Computed values

At the DFT-LDA level, Y4SiSeS2 (P2/m) shows a density of states within about 0.4 eV of the Fermi level of 0.344 states/eV per atom. According to WC, ordered Pb3CdTe0.5S0.5Se3 (I4mm) has a density of states within about 0.4 eV of the Fermi level of 0.082 states/eV per atom. According to DFT (r2SCAN), B substituting for C (site 1 of 3) in Si4C3Ge (Pmn21) (1 in 12) has a density of states within about 0.4 eV of the Fermi level of 0.080 states/eV per atom. At the PBEsol+SOC level, rock-salt ScSe (Fm-3m) shows a density of states within about 0.4 eV of the Fermi level of 0.640 states/eV per atom. According to r2SCAN+rVV10, Zn substituting for Ni in MoNi2Cu (P4/mmm) (1/16 substitution) has a density of states within about 0.4 eV of the Fermi level of 0.709 states/eV per atom. According to HSE03, La2Y3ScTe6 (C2/m) has a density of states within about 0.4 eV of the Fermi level of 0.576 states/eV per atom. At the optPBE-vdW level, Sb substituting for Cu in T′-phase lanthanum copper oxide (1/5 substitution) (remark: doubtful: the average over energy may be far from the value at the Fermi level itself, and can even change the other way) shows a density of states within about 0.4 eV of the Fermi level of 0.113 states/eV per atom. According to DFT (r2SCAN), SnSi4C (Cm) has a density of states within about 0.4 eV of the Fermi level of 0.116 states/eV per atom.